Calculated properties

## wurtzite ZnO in P63mc, Ag on Zn's site next to Li on Zn's site, charge -1, spin 1/2, about Cs symmetry, nucleus: Zn with 4 O at 1.92 to 1.98 Å, 3.21 Å from the atom with the most spin, mean of 2 alike
HSE06 results
remark: the isotropic part lacks core polarization
isotropic hyperfine coupling constant of ⁶⁷Zn: -7.32 MHz
Zn-67 anisotropic HFCC A_dip (A∥ = A_iso + 2A_dip): -0.53 MHz